{"formula": "low-density a-InGaZnO4 model with ρ = 4.75 g·cm⁻³", "case": "Zn atom (bonded to 4 O at 1.92 to 2.04 Å), pristine structure from quench run 7", "xc": "LAK on r2SCAN geometries", "remark": "such values missed their lab check; a learned potential made the glass", "nuclear quadrupole coupling constant C_Q of ⁶⁷Zn [MHz]": -16.0}